PBE gives ordered Sc0.75Al0.25N (P-43m) an ε_s of 12.3.

PBEsol gives Sc4AlGaN6 (C2/m) an ε_s of 71.4.

PBEsol predicts that LuInTa2O8 (P2) has an ε_s of 19.0.

PBEsol predicts that ScInAl2N4 (P2/m) has an ε_s of 32.4.

PBE predicts that BaSrF4 (R-3m) has an ε_s of 8.4.

In experiments on HfTiO4 (phase not stated), the static permittivity is 34.6 (ceramic, furnace-cooled (low) form). PBE gives HfTiO4 (P4/nbm) an ε_s of 33.3.

PBEsol predicts that cesium hexafluorotitanate (Cs2TiF6) (P-3m1) has an ε_s of 8.1.

PBEsol predicts that ordered CsBr0.5Cl0.5 (P4/mmm) has an ε_s of 9.0.

PBEsol gives ordered AlP0.4As0.6 (I-4m2) an ε_s of 11.1.

PBEsol gives RbAg2I3 (Cmcm) an ε_s of 8.9.

PBEsol predicts that ordered Cs0.25Rb0.75O (C2) has an ε_s of 6.6.

PBEsol predicts that ZnCdSn2O6 (R3) (remark: doubtful) has an ε_s of 13.8.

PBEsol predicts that Pb2MoWO8 (I-4) has an ε_s of 23.9.

PBEsol gives Li4ZnCdCl8 (F-43m) an ε_s of 8.5.

PBEsol predicts that Li2TaNbO6 (R3) has an ε_s of 40.9.

PBE gives Y2ScAlO6 (R-3) an ε_s of 25.9.

r²SCAN predicts that Si6SnGe5 (P31m) (remark: doubtful) has an ε_s of 13.3.

PBEsol predicts that Na2ZnS2 (Ibam) has an ε_s of 11.5.

LDA gives Ba2TiSnO6 (Fm-3m) an ε_s of 27.1.

PBE predicts that sodium bismuth fluoride (NaBiF4) (R-3m) has an ε_s of 20.3.

PBEsol predicts that MgCd2ZnS4 (P3m1) has an ε_s of 8.8.

PBEsol predicts that SrBiSbO6 (P312) has an ε_s of 10.4.

In experiments on ZnTiO3 (R-3), the static permittivity is 21 (ceramic, microwave frequency). PBEsol predicts that ilmenite-type zinc metatitanate (R-3) has an ε_s of 25.4.

PBEsol gives ZrSi2GeO8 (P2/m) an ε_s of 18.4.

PBE gives ZnCd3S2Se2 (Pm) (remark: doubtful) an ε_s of 11.8.

PBE gives TiSiN2O (Cc) an ε_s of 9.2.

As measured, LuAlO3 (orthorhombic, Pnma) has a static permittivity of 12 (film, accumulation capacitance). PBEsol predicts that LuAP (LuAlO3) (R3c) has an ε_s of 16.2.

PBEsol gives GeSiO4 (F222) an ε_s of 10.6.

Experiment gives AgCl (Fm-3m) a static permittivity of 12.3 (at 2 MHz). r²SCAN gives B1 silver chloride an ε_s of 11.0.

PBE+D3(BJ) predicts that Si2SeS3 (Cm) has an ε_s of 5.8.

PBE gives YGaInN3 (Cc) an ε_s of 13.3.

PBE gives ordered ZnSe0.75S0.25 (P-43m) an ε_s of 10.5.